Computed values

Calculations on CuInSeS (P1) (P1 order with 58% unlike pairs) with mBEEF (remark: doubtful: it includes the strain energy of another functional's geometry) yield a ΔE_f of -0.48 eV per atom. Calculations on ordered Ta₀.₅Nb₀.₅C (P-6m2) with PBEsol yield a compression modulus of 328 GPa. Calculations on CaAl₂S₄ (I422) (-0.8% [100] uniaxial strain) with HSE06 yield a conduction-band effective mass of 0.45 m0. With r²SCAN, we obtain for AuNiS₂ (P2/c) a min. NN distance for Au of 2.341 Å. Calculations on Y4SbTe3S (Cm) with HSE06 yield a calculated energy gap of 0.00 eV. Calculations on CaInF6 (Fm-3m) (-1.5% biaxial strain in the (001) plane) with r²SCAN yield a density of 2.841 g cm⁻³, an average nearest-neighbor distance of 2.079 Å, a shortest Ca–X distance (X in the first shell) of 2.204 Å, a longest center-to-vertex distance in the Ca coordination polyhedron of 2.255 Å and an out-of-plane strain normal to (001) of 0.378 %. Calculations on Ag₂GeSTe₂ (Cmc2₁) (+1.6% [100] uniaxial strain) with LAK yield an atomic volume of 30.2 Å³ per atom. Calculations on Ge₆SiC (P3m1) ((0001) in-plane biaxial strain of -1.2%) with PET-OMat-S (machine-learned potential) yield a strain energy of 3.013 meV/atom and an avg. in-plane stress (+ = tension) of -1.994 GPa. Calculations on La₃Cu₄Ge₄ (I-43m) with SevenNet-l3i5 (machine-learned potential) (remark: without LO-TO splitting) yield a highest phonon wavenumber at q = 0 (without LO–TO splitting) of 284 cm-1. With LDA, we obtain for MgZr₄In₅ (P4/mmm) a DOS within ~0.2 eV of E_F of 0.604 states/eV per atom. Calculations on Lu₂Te₃ (R-3m) with r²SCAN+D3(BJ) yield a m_h* (harmonic average over directions) of 0.436 m0 and a median optical transition energy E_med of 4.294 eV. Calculations on Zn₄P₆N₁₂S (I-43m) (-1.5% [111] uniaxial strain) with HSE06 yield a calculated energy gap of 5.88 eV. Calculations on VSb₃S₈ (R-3m) (cell parameters taken from VSb₃Se₈) with r²SCAN+rVV10 yield a magnetization M of 0.16 μB/atom. With r²SCAN, we obtain for Co₄PtAl₅ (P4/mmm) ((001) in-plane biaxial strain of +1.6%) a DOS within ~0.2 eV of E_F of 0.416 states/eV per atom, a strain energy of 5.539 meV/atom and an avg. in-plane stress (+ = tension) of 4.433 GPa. Calculations on Co₃Ni₅ (P4/mmm) with PBEsol yield a density of 9.408 g cm⁻³, an average nearest-neighbor distance of 2.435 Å, a unit cell dimension a of 2.436 Å, a cell parameter along the c axis of 13.98 Å and a mean distance d_avg of the 12 nearest atoms from the Ni site of 2.451 Å. Calculations on MgHf₂O₅ (Cmcm) with PBEsol yield an atomic volume of 13.1 Å³ per atom.